crystal & space group & case & functional & remark & principal value of A(¹⁹³Ir) with the smallest absolute value [MHz] & intermediate-magnitude principal value of the ¹⁹³Ir hyperfine tensor [MHz] & principal ¹⁹³Ir hyperfine coupling constant (largest in magnitude) [MHz] \\
\hline
β-Si$_3$N$_4$ & P6$_3$/m & $\mathrm{Ir_{Si}}$ center, charge -2, spin 1/2, about C1 symmetry, nucleus: Ir with 5 N at 2.01 to 2.43 Å, part of the defect and with the most spin & HSE06 & transition-metal guests' couplings missed their lab check; the ground state is unsure; much of the isotropic part may be the PAW potential's error; the PAW potential made test molecules' isotropic parts too large; the orbital term is left out, and may be large; the isotropic part lacks core polarization; in a test radical the isotropic part was over 25% off the all-electron value & -9.39 & -27.6 & 57.9 \\